Computed values

Task: estimate the LDA result for Ti2TaNbMo4 (P2/m) (1:1 superlattice).
Answer: DOS within ~0.4 eV of EF 1.039 states/eV per atom